{"formula": "Li2TiGeO5", "sg": "#129", "xc": "hybrid DFT (HSE06)", "calculated min. direct gap [eV]": 5.84}
{"formula": "CsKCd2F6", "sg": "#155", "xc": "hybrid DFT (HSE06)", "calculated min. direct gap [eV]": 5.39}